Relaxed structures from a DFT study of Co (P63/mmc); under a constant hydrostatic tension of 2 GPa, in shear on (0001) along [1-100]

They can include metastable forms, forms that only their symmetry keeps from distorting, and reference structures, such as a clean host or a free molecule. Many lattices were held, and may come from another functional.

The crystal (Co, net moment 3.2 μB), relaxed in PBEsol with its shear strain held at 1.4% and its other strains free, under a hydrostatic tension of 2 GPa:
{"group": "C2/m", "cell": {"a": 4.268, "b": 2.465, "c": 3.981, "beta": 90.8}, "sites": [["Co", "4i", 0.1668, 0.5, 0.25]]}

The crystal (Co, net moment 3.2 μB), relaxed in PBEsol with its shear strain held at 3.5% and its other strains free, under a hydrostatic tension of 2 GPa:
{"group": "C2/m", "cell": {"a": 4.264, "b": 2.466, "c": 3.986, "beta": 92.0}, "sites": [["Co", "4i", 0.1675, 0.5, 0.2499]]}

The crystal (Co, net moment 3.2 μB), relaxed in PBEsol with its shear strain held at 7% and its other strains free, under a hydrostatic tension of 2 GPa:
{"group": "C2/m", "cell": {"a": 4.25, "b": 2.473, "c": 4.003, "beta": 93.99}, "sites": [["Co", "4i", 0.1712, 0.5, 0.2493]]}

The crystal (Co, net moment 3.2 μB), relaxed in PBEsol with its shear strain held at 10.5% and its other strains free, under a hydrostatic tension of 2 GPa:
{"group": "C2/m", "cell": {"a": 4.22, "b": 2.492, "c": 4.027, "beta": 95.96}, "sites": [["Co", "4i", 0.1811, 0.5, 0.247]]}

The crystal (Co, net moment 3.2 μB), relaxed in PBEsol with its shear strain held at 14% and its other strains free, under a hydrostatic tension of 2 GPa:
{"group": "C2/m", "cell": {"a": 4.177, "b": 2.528, "c": 4.041, "beta": 97.93}, "sites": [["Co", "4i", 0.1977, 0.5, 0.2454]]}

The crystal (Co, net moment 3.2 μB), relaxed in PBEsol with its shear strain held at 8.75% and its other strains free, under a hydrostatic tension of 2 GPa:
{"group": "C2/m", "cell": {"a": 4.237, "b": 2.481, "c": 4.015, "beta": 94.98}, "sites": [["Co", "4i", 0.1752, 0.5, 0.2483]]}

The crystal (Co, net moment 3.2 μB), relaxed in PBEsol with its shear strain held at 9.31% and its other strains free, under a hydrostatic tension of 2 GPa:
{"group": "C2/m", "cell": {"a": 4.232, "b": 2.484, "c": 4.018, "beta": 95.29}, "sites": [["Co", "4i", 0.1768, 0.5, 0.7479]]}

The crystal (Co, net moment 3.5 μB), relaxed in r2SCAN with its shear strain held at 1.4% and its other strains free, under a hydrostatic tension of 2 GPa:
{"group": "C2/m", "cell": {"a": 4.287, "b": 2.478, "c": 4.029, "beta": 90.8}, "sites": [["Co", "4i", 0.1671, 0.5, 0.25]]}

The crystal (Co, net moment 3.5 μB), relaxed in r2SCAN with its shear strain held at 3.5% and its other strains free, under a hydrostatic tension of 2 GPa:
{"group": "C2/m", "cell": {"a": 4.279, "b": 2.484, "c": 4.056, "beta": 91.99}, "sites": [["Co", "4i", 0.1725, 0.5, 0.2425]]}

The crystal (Co, net moment 3.6 μB), relaxed in r2SCAN with its shear strain held at 7% and its other strains free, under a hydrostatic tension of 2 GPa:
{"group": "C2/m", "cell": {"a": 4.267, "b": 2.493, "c": 4.069, "beta": 93.97}, "sites": [["Co", "4i", 0.1789, 0.5, 0.2423]]}

The crystal (Co, net moment 3.5 μB), relaxed in r2SCAN with its shear strain held at 2.45% and its other strains free, under a hydrostatic tension of 2 GPa:
{"group": "C2/m", "cell": {"a": 4.283, "b": 2.481, "c": 4.054, "beta": 91.39}, "sites": [["Co", "4i", 0.1706, 0.5, 0.2426]]}

The crystal (Co, net moment 3.6 μB), relaxed in r2SCAN with its shear strain held at 5.25% and its other strains free, under a hydrostatic tension of 2 GPa:
{"group": "C2/m", "cell": {"a": 4.274, "b": 2.488, "c": 4.062, "beta": 92.98}, "sites": [["Co", "4i", 0.1755, 0.5, 0.2424]]}

The crystal (Co, net moment 3.6 μB), relaxed in r2SCAN with its shear strain held at 6.12% and its other strains free, under a hydrostatic tension of 2 GPa:
{"group": "C2/m", "cell": {"a": 4.27, "b": 2.491, "c": 4.065, "beta": 93.48}, "sites": [["Co", "4i", 0.1772, 0.5, 0.2423]]}

The crystal (Co, net moment 3.6 μB), relaxed in r2SCAN with its shear strain held at 7.88% and its other strains free, under a hydrostatic tension of 2 GPa:
{"group": "C2/m", "cell": {"a": 4.262, "b": 2.497, "c": 4.073, "beta": 94.47}, "sites": [["Co", "4i", 0.181, 0.5, 0.2423]]}

The crystal (Co, net moment 3.6 μB), relaxed in r2SCAN with its shear strain held at 9.63% and its other strains free, under a hydrostatic tension of 2 GPa:
{"group": "C2/m", "cell": {"a": 4.249, "b": 2.508, "c": 4.08, "beta": 95.45}, "sites": [["Co", "4i", 0.1859, 0.5, 0.2423]]}

The crystal (Co, net moment 3.6 μB), relaxed in r2SCAN with its shear strain held at 9.19% and its other strains free, under a hydrostatic tension of 2 GPa:
{"group": "C2/m", "cell": {"a": 4.254, "b": 2.504, "c": 4.079, "beta": 95.21}, "sites": [["Co", "4i", 0.1844, 0.5, 0.7423]]}

The crystal (Co, net moment 3.6 μB), relaxed in r2SCAN with its shear strain held at 8.75% and its other strains free, under a hydrostatic tension of 2 GPa:
{"group": "C2/m", "cell": {"a": 4.257, "b": 2.502, "c": 4.077, "beta": 94.96}, "sites": [["Co", "4i", 0.1832, 0.5, 0.2423]]}

The crystal (Co, net moment 3.3 μB), relaxed in RPBE with its shear strain held at 1.4% and its other strains free, under a hydrostatic tension of 2 GPa:
{"group": "C2/m", "cell": {"a": 4.373, "b": 2.525, "c": 4.087, "beta": 90.8}, "sites": [["Co", "4i", 0.1668, 0.5, 0.25]]}

The crystal (Co, net moment 3.3 μB), relaxed in RPBE with its shear strain held at 3.5% and its other strains free, under a hydrostatic tension of 2 GPa:
{"group": "C2/m", "cell": {"a": 4.368, "b": 2.527, "c": 4.092, "beta": 92.0}, "sites": [["Co", "4i", 0.1677, 0.5, 0.7499]]}

The crystal (Co, net moment 3.3 μB), relaxed in RPBE with its shear strain held at 7% and its other strains free, under a hydrostatic tension of 2 GPa:
{"group": "C2/m", "cell": {"a": 4.348, "b": 2.539, "c": 4.11, "beta": 93.99}, "sites": [["Co", "4i", 0.1734, 0.5, 0.2482]]}

The crystal (Co, net moment 3.3 μB), relaxed in RPBE with its shear strain held at 10.5% and its other strains free, under a hydrostatic tension of 2 GPa:
{"group": "C2/m", "cell": {"a": 4.313, "b": 2.566, "c": 4.128, "beta": 95.97}, "sites": [["Co", "4i", 0.1856, 0.5, 0.7454]]}

The crystal (Co, net moment 3.3 μB), relaxed in RPBE with its shear strain held at 5.25% and its other strains free, under a hydrostatic tension of 2 GPa:
{"group": "C2/m", "cell": {"a": 4.361, "b": 2.531, "c": 4.1, "beta": 93.0}, "sites": [["Co", "4i", 0.1695, 0.5, 0.7494]]}

The crystal (Co, net moment 3.3 μB), relaxed in RPBE with its shear strain held at 6.12% and its other strains free, under a hydrostatic tension of 2 GPa:
{"group": "C2/m", "cell": {"a": 4.355, "b": 2.535, "c": 4.104, "beta": 93.49}, "sites": [["Co", "4i", 0.1713, 0.5, 0.2488]]}

The crystal (Co, net moment 3.3 μB), relaxed in RPBE with its shear strain held at 9.63% and its other strains free, under a hydrostatic tension of 2 GPa:
{"group": "C2/m", "cell": {"a": 4.322, "b": 2.557, "c": 4.125, "beta": 95.47}, "sites": [["Co", "4i", 0.1821, 0.5, 0.2459]]}

The crystal (Co, net moment 3.3 μB), relaxed in RPBE with its shear strain held at 8.75% and its other strains free, under a hydrostatic tension of 2 GPa:
{"group": "C2/m", "cell": {"a": 4.331, "b": 2.551, "c": 4.12, "beta": 94.98}, "sites": [["Co", "4i", 0.1792, 0.5, 0.2465]]}
